Calculated properties

a-InGaZnO4 at a low density of 5.53 g/cm³, In atom (neighbours O at 2.06, 2.10, 2.13, 2.14 and 2.40 Å; nearest metal Ga at 3.22 Å), quenched sample no. 6, free of defects
functional: HSE06 ΔSCF on r2SCAN geometries
remark: not checked against measurements; a learned potential made the glass
core-level In 3d binding-energy shift (relative to its element's mean in the defect-free film): 0.07 eV